Calculated properties

r2SCAN run on Hf5O9S (space group Pca21) finished: percentage area of the main crystallographic form in the equilibrium habit = 51 %, weighted surface energy of the Wulff shape = 0.95 J m-2
r²SCAN+rVV10 run on RbK2SnBS5 (space group Cm) finished: percentage area of the main crystallographic form in the equilibrium habit = 23 %
r2SCAN run on Ti2ClF7 (space group C2/c) (remark: with most of the surface rearranged) finished: percentage area of the main crystallographic form in the equilibrium habit = 61 %, flatness of the crystal's equilibrium form = 1.33, degree of elongation of the equilibrium particle shape = 1.08, Wulff shape sphericity Ψ = 0.85
r2SCAN run on Mg3Al2O6 (space group R-3m) finished: percentage area of the main crystallographic form in the equilibrium habit = 85 %, flatness of the crystal's equilibrium form = 10.64, degree of elongation of the equilibrium particle shape = 1, Wulff shape sphericity Ψ = 0.42
r2SCAN run on Ge1 Ni8 Si12 Zn3 (space group Imm2, orthorhombic) (remark: 54% if the elements aren't told apart) finished: percentage area of the main crystallographic form in the equilibrium habit = 28 %
r²SCAN+rVV10 run on In3 Se4 (space group R3̄m, rhombohedral), face: (2 0 5) finished: percentage area of the main crystallographic form in the equilibrium habit = 61 %, degree of elongation of the equilibrium particle shape = 1
r2SCAN run on MgTi2N3 (space group C2/m) (remark: 100% if the elements aren't told apart) finished: percentage area of the main crystallographic form in the equilibrium habit = 67 %
r2SCAN run on B12 Ba3 Se2 (space group I4/mmm, tetragonal) finished: percentage area of the main crystallographic form in the equilibrium habit = 87 %, flatness of the crystal's equilibrium form = 14.26, degree of elongation of the equilibrium particle shape = 1, Wulff shape sphericity Ψ = 0.37
r²SCAN+rVV10 run on Mg2 Na1 Zr3 (space group P6̄m2, hexagonal), face: (0 0 1) finished: percentage area of the main crystallographic form in the equilibrium habit = 47 %, degree of elongation of the equilibrium particle shape = 1, Wulff shape sphericity Ψ = 0.86, A({0001})/A_total from the Wulff construction = 47 %
r²SCAN+rVV10 run on C3 Cl2 Na1 Sc2 Zr2 (space group R3̄m, rhombohedral) finished: percentage area of the main crystallographic form in the equilibrium habit = 50 %, degree of elongation of the equilibrium particle shape = 1, Wulff shape sphericity Ψ = 0.75, E_f of a 5 nm nanoparticle = -1.271 eV/atom
r²SCAN+rVV10 run on Cu2InAlSeS3 (space group P1) finished: percentage area of the main crystallographic form in the equilibrium habit = 16 %, Wulff shape sphericity Ψ = 0.92
r2SCAN run on Cs8Co3MnW2Re2N14 (space group P1) finished: percentage area of the main crystallographic form in the equilibrium habit = 56 %
r2SCAN run on Nb2 O5 (space group P6₄, hexagonal) finished: percentage area of the main crystallographic form in the equilibrium habit = 79 %, flatness of the crystal's equilibrium form = 1
r2SCAN run on N19 Ti16 (space group Fmmm, orthorhombic) finished: percentage area of the main crystallographic form in the equilibrium habit = 91 %, flatness of the crystal's equilibrium form = 19.70, degree of elongation of the equilibrium particle shape = 1.19, Wulff shape sphericity Ψ = 0.29
r2SCAN run on RbKSc18Zr8O4 (space group Pmm2) (remark: with most of the surface rearranged) finished: percentage area of the main crystallographic form in the equilibrium habit = 92 %, flatness of the crystal's equilibrium form = 20.03, degree of elongation of the equilibrium particle shape = 1.05, Wulff shape sphericity Ψ = 0.29
r2SCAN run on La9 O20 (space group C2/m, monoclinic) finished: percentage area of the main crystallographic form in the equilibrium habit = 94 %
r2SCAN run on Ga2 In3 K1 O8 (space group R3̄m, rhombohedral) (remark: with most of the surface rearranged) finished: percentage area of the main crystallographic form in the equilibrium habit = 36 %, degree of elongation of the equilibrium particle shape = 1
r2SCAN run on Hf26O49Se3 (space group P1) finished: percentage area of the main crystallographic form in the equilibrium habit = 77 %
PBEsol run on Li1 Nb1 O5 Si1 (space group Cmme, orthorhombic) finished: percentage area of the main crystallographic form in the equilibrium habit = 59 %
r2SCAN run on As3 Cu1 Si17 (space group Pm, monoclinic) finished: percentage area of the main crystallographic form in the equilibrium habit = 67 %
r2SCAN run on Ca1 Ho2 Mg1 Se4 (space group I4/mmm, tetragonal), face: (0 0 1) (remark: 90% if the elements aren't told apart) finished: percentage area of the main crystallographic form in the equilibrium habit = 59 %
r²SCAN+rVV10 run on Ba3 O14 (space group Amm2, orthorhombic) finished: percentage area of the main crystallographic form in the equilibrium habit = 58 %, degree of elongation of the equilibrium particle shape = 1.01
r2SCAN run on Cs1 La24 O36 (space group C2/m, monoclinic) finished: percentage area of the main crystallographic form in the equilibrium habit = 81 %, flatness of the crystal's equilibrium form = 7.93, degree of elongation of the equilibrium particle shape = 1.04
r2SCAN run on Hf10 In1 La6 S20 Se6 (space group C2/m, monoclinic) finished: percentage area of the main crystallographic form in the equilibrium habit = 86 %, flatness of the crystal's equilibrium form = 10.20, degree of elongation of the equilibrium particle shape = 1.18
r²SCAN+rVV10 run on Hf1 Mg2 Na1 Zr2 (space group P6̄m2, hexagonal), face: (0 0 1) finished: percentage area of the main crystallographic form in the equilibrium habit = 47 %, degree of elongation of the equilibrium particle shape = 1, Wulff shape sphericity Ψ = 0.85, A({0001})/A_total from the Wulff construction = 47 %
r²SCAN+rVV10 run on Cs1 Hf4 N10 Rb1 Zr4 (space group Pmc2₁, orthorhombic) (remark: with most of the surface rearranged) finished: percentage area of the main crystallographic form in the equilibrium habit = 76 %, weighted surface energy of the Wulff shape = 0.74 J m-2
r2SCAN run on Cu1 Ga1 O8 Rb1 Sb2 (space group Pm, monoclinic) finished: percentage area of the main crystallographic form in the equilibrium habit = 51 %
r2SCAN run on B8 Hf3 K1 O2 Sc2 (space group P3̄m1, trigonal) finished: percentage area of the main crystallographic form in the equilibrium habit = 79 %, degree of elongation of the equilibrium particle shape = 1, Wulff shape sphericity Ψ = 0.52
PBEsol run on Cs1 Lu1 N6 Y2 Zr2 (space group P3̄m1, trigonal) finished: percentage area of the main crystallographic form in the equilibrium habit = 73 %, degree of elongation of the equilibrium particle shape = 1, Wulff shape sphericity Ψ = 0.56, E_f of a 5 nm nanoparticle = -1.515 eV/atom
r²SCAN+rVV10 run on Br19 Cs18 (space group P2/m, monoclinic) finished: percentage area of the main crystallographic form in the equilibrium habit = 62 %, flatness of the crystal's equilibrium form = 3.11, degree of elongation of the equilibrium particle shape = 1.01, E_f of a 5 nm nanoparticle = -1.925 eV/atom
r²SCAN+rVV10 run on NaCaSn3GeAs4 (space group Pm) (remark: 65% if the elements aren't told apart) finished: percentage area of the main crystallographic form in the equilibrium habit = 43 %
r²SCAN+rVV10 run on Cu19 I1 Sn20 (space group R3̄m, rhombohedral) finished: percentage area of the main crystallographic form in the equilibrium habit = 60 %, degree of elongation of the equilibrium particle shape = 1, E_f of a 5 nm nanoparticle = 0.111 eV/atom